- LiCr3O8 (space group Pnnm): r2SCAN (remark: not the ground state) a 6.222 Å, lattice constant b 8.204 Å, unit cell dimension c 5.447 Å, density ρ 3.474 g/cm³, nearest-neighbor distance averaged over all atoms 1.690 Å, minimum first-shell distance around Cr 1.572 Å
- CuInSSe (space group #24): PBE a 5.717 Å, lattice constant b 5.720 Å, unit cell dimension c 11.54 Å, density ρ 5.091 g/cm³, nearest-neighbor distance averaged over all atoms 2.411 Å